Task: estimate the r2SCAN result for Mn2Se5ThTl2 in C2/m, No. 12.
Answer: magnetic moment 0.00 μB/atom

Task: estimate the r2SCAN+rVV10 result for Cr3O12RbTl2 in P-3, No. 147.
Answer: magnetic moment 0.00 μB/atom

Q: What does r2SCAN give for AsNbO4 in C2/c, No. 15?
A: The magnetic moment is 0.00 μB/atom.

Task: estimate the r2SCAN+rVV10 result for Mn4Se3S in P-43m.
Answer: magnetic moment 0.00 μB/atom

Task: estimate the r2SCANh result for Bi2Li4Sr in P63/mmc, No. 194.
Answer: magnetic moment 0.00 μB/atom

Q: What does r2SCAN give for Sr2HfSnO6 in R-3?
A: The magnetic moment is 0.00 μB/atom.

Task: estimate the r2SCAN+rVV10 result for Cu3KNa2P2 in R-3m, No. 166.
Answer: magnetic moment 0.00 μB/atom

Task: estimate the r2SCAN+rVV10 result for Cl2Hf2N2Ti in R3m, No. 160.
Answer: magnetic moment 0.00 μB/atom

Task: estimate the PBE result for boron nitride in R3m, No. 160.
Answer: magnetic moment 0.00 μB/atom

Q: What does optB86b-vdW give for NaS4SnTa2 in R-3m, No. 166?
A: The magnetic moment is 0.00 μB/atom.

Task: estimate the r2SCAN result for In3Li in P63/mmc, No. 194.
Answer: magnetic moment 0.00 μB/atom

Task: estimate the r2SCAN result for Br2KO6Rb in R3m, No. 160.
Answer: magnetic moment 0.00 μB/atom

Q: What does r2SCAN give for MgZrTc4 in F-43m?
A: The magnetic moment is 0.00 μB/atom.

Task: estimate the r2SCAN result for Li7(CN2)3(N3) in P-1.
Answer: magnetic moment 0.00 μB/atom

Q: What does r2SCAN give for BaPtBi in P-6m2?
A: The magnetic moment is 0.00 μB/atom.

Q: What does r2SCAN+rVV10 give for PbGaO(BO3) in Pnma?
A: The magnetic moment is 0.00 μB/atom.

Q: What does PBEsol give for NaCa3Cu2O6 in Cm?
A: The magnetic moment is 0.00 μB/atom.

Q: What does r2SCAN give for beta-Zr in Im-3m?
A: The magnetic moment is 0.00 μB/atom.

Task: estimate the r2SCAN+rVV10 result for KHg(CN)2I in Cmcm.
Answer: magnetic moment 0.00 μB/atom

Task: estimate the HSE06 result for InAsO4 in I-4.
Answer: magnetic moment 0.00 μB/atom

Q: What does r2SCAN give for CaCu2As2 in C2/m?
A: The magnetic moment is 0.00 μB/atom.

Q: What does r2SCAN+rVV10 give for RbNaZrSe3 in C2/c?
A: The magnetic moment is 0.00 μB/atom.

Q: What does r2SCAN+rVV10 give for FNOY2 in P-3m1, No. 164?
A: The magnetic moment is 0.00 μB/atom.

Task: estimate the r2SCAN result for NH4OF5 in C2.
Answer: magnetic moment 0.00 μB/atom

Q: What does r2SCAN+rVV10 give for H3Mg2O6Sb in Cm, No. 8?
A: The magnetic moment is 0.00 μB/atom.

Q: What does r2SCAN+rVV10 give for sodium hexafluorophosphate in R-3, No. 148?
A: The magnetic moment is 0.00 μB/atom.

Task: estimate the r2SCAN result for Sr3MgGe2O8 in C2/c.
Answer: magnetic moment 0.00 μB/atom

Task: estimate the r2SCAN result for CoGeRe6 in P-6m2, No. 187.
Answer: magnetic moment 0.00 μB/atom

Q: What does r2SCAN give for NiRuIr2 in I4/mmm?
A: The magnetic moment is 0.00 μB/atom.

Task: estimate the PBE result for CCaNRe in P63mc, No. 186.
Answer: magnetic moment 0.00 μB/atom

Q: What does r2SCAN+rVV10 give for Rb2PbSb4Te8 in P2/m?
A: The magnetic moment is 0.00 μB/atom.

Q: What does r2SCAN+rVV10 give for Br2INa in R-3m, No. 166?
A: The magnetic moment is 0.00 μB/atom.